Calculated properties

Q: What does PBEsol+DMFT give for Pd2ZrSr [P4/mmm, No. 123] ((001)-plane biaxial strain: -1.5%)?
A: The maximum dynamically screened moment of a d shell in the paramagnetic state is 0.008 μ_B, the max. d-shell μ_inst is 0.698 μ_B and the quasiparticle mass enhancement is 1.005.